gas-phase reaction SiH3Br → SiH2Br + H
functional: a collision-limit estimate on ωB97M(2)//PBE0-D3(BJ)
remark: not checked against measurements
upper bound on log10(k∞/s⁻¹) at 200 °C: -25.0
upper bound on log10(k∞/s⁻¹) at 300 °C: -17.6
upper bound on log10(k∞/s⁻¹) at 400 °C: -12.4

orthorhombic PdSiTi (Pnma), r²SCAN meta-GGA geometry, axes labelled c, a, b from longest to shortest
functional: r²SCAN with spin–orbit coupling
areal ballistic conductance for transport normal to the (001) plane: 0.0674 ×10¹⁵ S/m²
areal ballistic conductance for transport normal to the (100) plane: 0.0625 ×10¹⁵ S/m²
areal ballistic conductance for transport normal to the (010) plane: 0.0758 ×10¹⁵ S/m²
areal ballistic conductance for transport normal to the (110) plane: 0.0745 ×10¹⁵ S/m²
areal ballistic conductance for transport normal to the (101) plane: 0.0623 ×10¹⁵ S/m²
areal ballistic conductance for transport normal to the (011) plane: 0.0744 ×10¹⁵ S/m²

bare Ru(0001) surface, reaction C2H5O* + H2 → EtOH + H* at a full inhibitor layer of ethanol (bound by EtOH → C2H5O* + ½ H2; 5.7 per nm²), in-plane cell area 1.57 nm², pressure of the gas 10 Pa
functional: transition-state theory on rev-vdW-DF2//r²SCAN+rVV10
remark: r2SCAN+rVV10 missed its lab check on layers' densities and losses; a barrierless path may exist; a higher saddle may lie on the way
log10 of the reverse rate constant in s⁻¹ at 250 °C: 7.7
log10 of the reaction probability at 250 °C: -3.4

cleavage of the SnCl(OH2)–Cl bond in gas-phase SnCl2(OH2)
functional: B2GP-PLYP-D3(BJ)//ωB97X-D3(BJ)
remark: not checked against measurements
bond dissociation energy (BDE) at 0 K: 4.14 eV

a-InGaZnO4 at a low density of 5.24 g/cm³, O atom (bonded to 1 In, 1 Ga and 1 Zn; 2.74 Å from the defect) at interstitial H (charge -1; as H on metal; nearest metals Zn at 1.6 Å, In at 2.0 Å, Ga at 2.9 Å, Ga at 3.1 Å and In at 3.3 Å)
functional: LAK on r²SCAN geometries
remark: such values missed their lab check; a learned potential made the glass; usually not the lowest form at this charge
¹⁷O NMR quadrupolar coupling parameter C_Q: 5.28 MHz

β-Ga2O3 (C2/m), vacancy of Ga, charge -2, spin 1/2, on the Ga site with 4 O at a mean 1.84 Å, about Cs symmetry, nucleus: Ga with 6 O at 1.91 to 2.11 Å, 1.98 Å from the atom with the most spin, mean of 2 alike
functional: DD-PBE0 on HSE06 geometries
remark: the state is in doubt; the isotropic part lacks core polarization
Fermi contact term for ⁶⁹Ga: -83.3 MHz
b(⁶⁹Ga) (axial hf term, A∥ = a + 2b): -0.71 MHz

wurtzite BeO (P63mc), vacancy of O next to a vacancy of O, in its lowest form at each charge
functional: HSE06
remark: not checked against measurements
relaxation volume ΔV_rel of the +2 charge state, Fermi energy at the valence band edge: 3.3 Å^3
relaxation volume of the defect with charge +2, electron chemical potential at the CBM: 19.3 Å^3
biaxial strain coefficient of the formation energy ((001) plane, tensile strain positive) in charge state +2, Fermi energy at the valence-band maximum: 13 meV/%
minimum ∂E_form/∂ε over orientations, uniaxial tension along [100] with lateral relaxation, charge state +2, Fermi level at E_v: -2 meV/%
maximum strain derivative of the defect formation energy over orientations, uniaxial tension along [100], charge state +2, Fermi level at the VBM: 8 meV/%

gaseous Ga(NEt2)3, name: tris(diethylamido)gallium
functional: binary-encounter-Bethe (BEB) theory on Hartree-Fock orbitals with an ωB97M-V threshold
remark: not checked against measurements
total ionisation cross section σ_ion for 8 eV electrons: 0.117 Å²
total ionisation cross section σ_ion for 10 eV electrons: 0.729 Å²
total ionisation cross section σ_ion for 12 eV electrons: 1.69 Å²
total ionisation cross section σ_ion for 15 eV electrons: 4.71 Å²
total ionisation cross section σ_ion for 20 eV electrons: 13.3 Å²
total ionisation cross section σ_ion for 30 eV electrons: 26.6 Å²